{"formula": "thermal ALD of CuAl2 on Al/Cu-terminated θ-CuAl2(101) from [Cu(Me-amd)]2, then Al(CH3CH(CH2)CH3)3", "case": "doses: 10 Pa for 2 s then 100 Pa for 10 s, with 5 s purges, Me-amd: N,N'-dimethylacetamidinate", "xc": "a mean-field microkinetic model on r²SCAN+rVV10//rev-vdW-DF2 (worse than guessing on published processes)", "remark": "this model missed its lab check; growth from the precursor alone may be false; the precursor already loosens a ligand as it lands; the model has no sink for the precursor's carbon, so any that stays limits growth; saturation is unsure, as dense layers rebuild the surface; no growth of CuAl2, with solid AlN favoured; that may be false, as this functional puts deposition too far uphill; the co-reactant alone keeps depositing its own metal; not yet steady", "net Al growth per cycle (400 °C) [atoms/nm²]": 0.047, "net Cu growth per cycle (400 °C) [atoms/nm²]": 0.052}
{"formula": "hydroxylated wurtzite ZnO(0001) surface at a bridging OH coverage of 5.6 nm⁻²", "case": "band of the O-H stretch of OH bonded to Zn (one mode per cell) at the reacting site after the step O-H* + HfCl4 → O-HfCl3* + HCl, A_cell = 1.1 nm²", "xc": "r²SCAN+rVV10", "remark": "such values missed their lab check in r2SCAN+rVV10; the slab has an unscreened polarization field; the product may have lower forms", "harmonic wavenumber [cm-1]": 3808, "anharmonic wavenumber (Morse estimate) [cm-1]": 3620, "harmonic wavenumber with D in place of H [cm-1]": 2772}
{"formula": "monoclinic HfO2", "sg": "P21/c", "case": "Ti_Hf–F_O, O site surrounded by 3 Hf atoms averaging 2.08 Å away, m_tot(q = +1) = 0 μB, m_tot(q = 0) = 1 μB, q = 0 not in its ground-state configuration", "xc": "HSE06", "remark": "the host also self-traps holes; such energies were too low in their lab check", "vertical emission energy if radiative (hole capture at charge 0) [eV]": 2.28, "vertical photoionization energy (hole release from charge +1) [eV]": 4.47}
{"formula": "a regular Si-Si bond with added F near the interface of Si4O5N2 on Si(001)", "case": "0.1 Å into the amorphous Si4O5N2 from interface 2", "xc": "r2SCAN", "remark": "one site in one model; a lower state of another sort isn't counted; its depth differs with its charge; not checked against measurements", "binding energy (positive if bound) relative to interstitial F 5.3 Å into the Si (Fermi level at mid-gap of Si) [eV]": 0.98}
{"formula": "VSi2", "sg": "P6222", "case": "one O atom captured by the V monovacancy", "xc": "RPBE on rescaled r²SCAN geometries", "remark": "not checked against measurements", "log10 of the vacancies per host atom needed to trap half of the O (100 °C)": -24.5, "log10 of the vacancies per host atom needed to trap half of the O (400 °C)": -13.8, "log10 of the vacancies per host atom needed to trap half of the O (800 °C)": -8.9}
{"formula": "wurtzite GaN", "sg": "P63mc", "case": "F on N's site next to Ge on Ga's site, net spin 1 μB at charge +2 and 0 μB at charge +1", "xc": "HSE06", "remark": "one charge is never the lowest (negative U); the pair isn't bound at some charges; from an extrapolated curve; such barriers missed their lab check, and real ones can be far lower", "classical capture barrier from the configuration-coordinate curves (electron capture at charge +2) [eV]": 0.21}
{"formula": "amorphous form of Ga2O3", "case": "O atom (bonded to 4 Ga; to 3 Ga without the defect; 3.07 Å from the defect) at an O vacancy with one H 2.5 Å away (charge -1; as H on metal; the missing O was bonded to 3 Ga; the metals nearest to the vacant site are Ga at 1.1 Å, Ga at 1.6 Å, Ga at 2.5 Å, Ga at 3.1 Å and Ga at 3.4 Å)", "xc": "LAK on r²SCAN geometries", "remark": "such values missed their lab check; a learned potential made the glass; metals trap two of the electrons", "quadrupole coupling C_Q of ¹⁷O [MHz]": -2.21}
{"formula": "cation-codoped polar orthorhombic Hf0.5Zr0.5O2 containing Y (6.25% of cation sites) and Ta (6.25% of cation sites)", "case": "lattice-matched to the polar phase's (001) plane under +2% biaxial strain, own minimum-energy orientation, cation disorder from a single Hf14Zr14Y2Ta2O64 SQS", "xc": "r2SCAN", "remark": "not checked against measurements", "shortest edge of the pseudocubic cell [Å]": 5.008, "middle edge of the pseudocubic cell [Å]": 5.162, "longest edge of the pseudocubic cell [Å]": 5.378}
{"formula": "BCl3 + CH3SH → BCl2SCH3 + HCl (gas-phase protonolysis)", "xc": "PW6B95-D3(BJ)//ωB97X-D3(BJ)", "reaction enthalpy at 298 K [kJ/mol]": -5.6}
{"formula": "cubic BAs", "sg": "F-43m", "case": "H_i–Si_As, minimum-energy configuration at every charge state", "xc": "HSE06", "remark": "the pair may not be bound; it may have changed its form; a charge isn't stable at this strain; not checked against measurements", "transition level above the valence band top at +2% biaxial strain in the (001) plane in the most favourable orientation (0/-2) [eV]": 1.618}
{"formula": "Mo replacing Si at the Σ = 5 (310)[001] symmetrical tilt grain boundary in C1 (fluorite) CoSi2", "case": "1.12 at/nm² of solute", "xc": "PBEsol", "remark": "not checked against measurements; a lower structure may exist", "segregation energy from the same sort of site in bulk CoSi2 (negative if bound) (most stable site) [eV]": -0.82}
{"formula": "monoclinic ZrO2", "sg": "P21/c", "case": "Ti_Zr–La_Zr, charge 0, spin 1/2, about C1 symmetry, nucleus: Zr with 7 O at 2.01 to 2.35 Å, 2.16 Å from the atom with the most spin", "xc": "r²SCAN on HSE06 geometries", "remark": "a lower, rearranged state exists; the isotropic part is numerically unsure by about 3 MHz; the isotropic part lacks core polarization; in a test radical the isotropic part was over 25% off the all-electron value", "isotropic ⁹¹Zr hyperfine coupling a [MHz]": 7.45}
{"formula": "O-site vacancy in amorphous quaternary In–Al–Zn–O, In:Al:Zn = 3:1:2", "case": "avg. over sites", "xc": "HSE06", "remark": "a learned potential made the glass; probably too shallow; leaves out levels buried in the valence band, so may be too shallow; some of its traps are shallow in r2SCAN, and may ionise in a larger cell", "filled Kohn-Sham defect level relative to the conduction band minimum (charge 0) [eV]": -1.22}
{"formula": "InAlP2 (P-4m2) with Si on 6.25% of the P sites (1.4×10²¹ cm⁻³)", "case": "ordered alloy, periodic array of neutral dopants, at the undoped r2SCAN lattice, no spin-orbit coupling", "xc": "r2SCAN", "remark": "not checked against measurements", "dopant scattering potential for holes (rms matrix element times cell volume, between states 0.78 Å⁻¹ apart and 0.21 eV from the band edge) [eV Å³]": 180}
{"formula": "ferroelectric LiTaO3", "case": "Ce_Li", "xc": "r²SCAN with HSE06 band edges", "remark": "a further charge may be stable; not checked against measurements", "highest stable charge [e]": 3, "lowest stable charge [e]": 0.00}
{"formula": "gas-phase oxidative addition MoHCp(CO)2 + Si2H6 → MoH(SiH3)2Cp(CO)2", "xc": "transition-state theory with Eckart tunneling on ωB97M-V//ωB97X-D3(BJ)", "remark": "this method missed its lab check on rates; overstated, as the saddle lies below the reactants; may be far slower at low pressure", "log10 of the rate constant in cm³ molecule⁻¹ s⁻¹ (100 °C, high-pressure limit)": -11.0, "log10 of the rate constant in cm³ molecule⁻¹ s⁻¹ (200 °C, high-pressure limit)": -11.8, "log10 of the rate constant in cm³ molecule⁻¹ s⁻¹ (300 °C, high-pressure limit)": -12.3, "log10 of the rate constant in cm³ molecule⁻¹ s⁻¹ (400 °C, high-pressure limit)": -12.7}
{"formula": "amorphous Ga-Zn oxide (Ga:Zn = 1:5)", "case": "Zn atom (bonded to 4 O; 3.09 Å from the defect) at an O vacancy holding one H (charge -1; as H on metal; the missing O was bonded to 4 Zn; nearest metals Zn at 1.6 Å, Zn at 1.8 Å, Zn at 2.1 Å, Zn at 2.3 Å and Zn at 3.1 Å)", "xc": "r2SCAN", "remark": "not checked against measurements; a learned potential made the glass; it may ionize in a larger cell; metals trap two of the electrons, and in HSE06 such forms are almost never as stable as charge +1; without the cell's charged background, about 0.2 eV higher per unit of positive charge; with the core hole its sign may differ", "initial-state Zn 1s binding-energy shift (relative to its element's mean in the defect-free film) [eV]": 0.55, "initial-state Zn 1s binding-energy shift (relative to the same atom without the defect) [eV]": -0.01}
{"formula": "rutile TiO2", "sg": "P42/mnm", "case": "Rh on Ti's site, charge +2, spin 3/2, about C2 symmetry, nucleus: O with 3 Ti at 1.93 to 1.99 Å, 4.5 Å from the atom with the most spin, mean of 4 alike", "xc": "PBEsol on HSE06 geometries", "remark": "the ground state is unsure; the sign means little, as η is near 1", "quadrupole coupling eQVzz/h of ¹⁷O [MHz]": 0.96}
{"formula": "clean Rh(111) surface", "case": "O atom (bonded to C; one of 3 alike) of intact adsorbed Co(CO)3(NO), areal coverage of 1.01 per square nanometer", "xc": "PBEsol ΔSCF on r²SCAN+rVV10 geometries", "remark": "its lab check passed, but had no case like this; at best metastable, as a reacted form is lower", "core-level O 1s binding energy (from the Fermi level, calibrated to one measured line) [eV]": 531.32}
{"formula": "rutile GeO2", "sg": "P42/mnm", "case": "Ag_Ge, charge -1, spin 1, about D2h symmetry, nucleus: Ag with 6 O at 2.04 to 2.06 Å, part of the defect and with the most spin", "xc": "DD-PBE0 on HSE06 geometries", "net spin on the atom (in its Voronoi cell) [electrons]": 0.947}
{"formula": "TaI5 adsorbed on a silicon-terminated TaSi2(10-12) slab precovered with 6.5 iodine atoms per nm²", "case": "lateral cell area: 1.53 nm²", "xc": "RPBE//rev-vdW-DF2", "remark": "the same calculation in rev-vdW-DF2 missed its lab check on clean surfaces; the surface itself rearranges; an adsorbed state may be short-lived; it may split as it lands; the search may have missed a lower arrangement of the layer; the clean surface was searched harder than the layer; it binds differently on the clean surface", "change in adsorption energy from the clean surface (positive if weaker) [eV]": 1.26}
{"formula": "SiMe3(NHSiMe3) adsorbed on α-cristobalite SiO2(101) with 4.9 F per nm²", "case": "undissociated, 0.61 molecules/nm²", "xc": "r²SCAN+rVV10", "deformation energy of the surface [eV]": 0.01, "deformation energy of the adsorbate [eV]": 0.01, "interaction energy of the deformed adsorbate and surface [eV]": -0.62, "nonlocal dispersion term of the adsorption energy [eV]": -0.42}
{"formula": "zinc-blende AlAs", "sg": "F-43m", "case": "Mo on Al's site", "xc": "HSE06", "distance from the Mo atom to its nearest neighbour, As (charge +1) [Å]": 2.46, "displacement of the Mo atom from the lattice site (charge +1) [Å]": 0.08, "distance from the Mo atom to its nearest neighbour, As (charge 0) [Å]": 2.49, "displacement of the Mo atom from the lattice site (charge 0) [Å]": 0.05, "distance from the Mo atom to its nearest neighbour, As (charge -1) [Å]": 2.52, "displacement of the Mo atom from the lattice site (charge -1) [Å]": 0.00}
{"formula": "ZrB2", "sg": "P6/mmm", "case": "Ir migration by the vacancy mechanism, on Zr's site, paired with a vacancy of Zr", "xc": "r2SCAN", "Bader charge of Ir (at the transition state) [e]": -0.60, "magnetic moment of Ir (at the transition state) [μB]": 0, "relaxation volume (at the transition state) [Å³]": 0.8, "shortest Ir-B distance (at the transition state) [Å]": 2.23, "shortest Ir-Zr distance (at the transition state) [Å]": 2.69}
{"formula": "ZrSi2", "sg": "Cmcm", "case": "antisite mixing between the sublattices, LRO parameter 0.76, ordered = 1, random = 0", "xc": "PBEsol", "remark": "the lattice partly rebuilt itself on relaxing", "shortest distance from Zr to the nearest Zr [Å]": 2.71, "shortest distance from Zr to the nearest Si [Å]": 2.51, "shortest distance from Si to the nearest Si [Å]": 2.29}
{"formula": "Ga7AlAs8", "sg": "F-43m", "case": "S on As's site, an ordered alloy, on the 16e site with 1 Al + 3 Ga neighbours at a mean 2.45 Å", "xc": "HSE06 + a hydrogenic model with r²SCAN's band mass", "remark": "spin-orbit coupling matters here, and is left out; this method missed its lab check", "transition level above valence band (+1/0) [eV]": 1.48, "transition level below conduction band (+1/0) [eV]": 0.00}
{"formula": "Ge(111) with one H bonded to every outermost Ge atom", "case": "etch step (*Ge)GeI3 + I(g) → *Ge• + GeI4(g) (I• breaking the last Ge-Ge back bond), A = 1.25 nm² per surface cell", "xc": "r²SCAN+rVV10", "remark": "not checked against measurements; its electronic state is in doubt; other bonds change too", "desorption energy of the gaseous product [eV]": 0.43}
{"formula": "the reaction RuCp2* + H* → Ru(Cp)* + CpH* on Al/Ru-terminated RuAl(110)", "xc": "rev-vdW-DF2", "remark": "this method missed its lab check; the path may rise further; a lower path, on which other bonds change too, may exist; only an estimate, as no saddle converged", "activation barrier from the separately adsorbed reactants [eV]": 1.07}
{"formula": "the reaction NbCl5* → NbCl4* + Cl* on Si-terminated NbSi2(10-12) precovered with 7.8 Cl per nm²", "case": "1.53 nm² cell", "xc": "harmonic transition-state theory on rev-vdW-DF2", "remark": "this method missed its lab check on clean surfaces' barriers; the surface itself rearranges; the layer has a lower arrangement that the search missed; the saddle has no imaginary mode on a rigid slab; the layer rearranges into a higher form than its reference, and a lower one may exist; may be too fast, as any rise to the separated fragments isn't counted", "log10 of the forward rate constant in s⁻¹ (200 °C)": -15.0, "log10 of the forward rate constant in s⁻¹ (300 °C)": -10.7, "log10 of the forward rate constant in s⁻¹ (400 °C)": -7.6}
{"formula": "CdS", "sg": "P63mc", "case": "wurtzite structure, in shear on (10-10) along [-12-10], other stresses relaxed", "xc": "r2SCAN", "remark": "on a k-mesh that may miss the band edges", "computed band gap (at 17.5% shear strain) [eV]": 1.37, "computed band gap (at 21% shear strain) [eV]": 1.36, "computed band gap (at 24.5% shear strain) [eV]": 1.35, "computed band gap (at 26.3% shear strain) [eV]": 1.36, "computed band gap (at 28% shear strain) [eV]": 1.36, "computed band gap (at 29.8% shear strain) [eV]": 1.37}
{"formula": "SiH(CH2CH3)(CH3)2 + Zn(C2H5)2 → SiH(CH2CH3)2(CH3) + Zn(C2H5)(CH3) ligand-exchange transition state in the gas phase", "case": "on the singlet potential energy surface", "xc": "ωB97X-D3(BJ)", "magnitude of the imaginary frequency [cm-1]": 254, "Si-Zn distance (additional bond between the two reactants) [Å]": 2.43, "Si-Zn Mayer bond order (additional bond between the two reactants)": 0.26, "total Hirshfeld charge on the first reactant's atoms [e]": -0.15}
{"formula": "hexagonal 2H-WSe2 (P63/mmc) with W sites 4.17% occupied by Fe (6.7×10²⁰ dopants/cm³)", "case": "bulk layered solid, neutral supercell doping, frozen undoped r2SCAN+rVV10 lattice, site point group -6m2, scalar-relativistic (no SOC)", "xc": "r²SCAN on r²SCAN+rVV10 geometries", "remark": "not checked against measurements; another form is close in energy, and other methods may prefer it", "shift on doping of the lowest level into which the conduction band edge splits (majority spin) [eV]": 0.056, "spectral weight of the lowest level into which the conduction band edge splits (majority spin) [%]": 67, "shift on doping of the second-lowest level into which the conduction band edge splits (majority spin) [eV]": 0.282, "spectral weight of the second-lowest level into which the conduction band edge splits (majority spin) [%]": 17}